## Cu2ZnSnS4 in I-4, Co substituting for Zn, 1 in 4
DFT-PBEsol results
M_tot per cell: 3 μ_B
maximum spin magnetic moment on a single atom: 1.929 μ_B